Computed values

Task: estimate the r2SCAN+rVV10 result for the 193Ir Mössbauer spectrum of Ba2IrGa2 (R-3m).
Answer: quadrupole splitting (QS) at the Ir site 1.69 mm/s, EFG tensor eigenvalue V_zz for Ir 11.0 ×10²¹ V/m² and Ir quadrupolar asymmetry parameter η_Q 0.00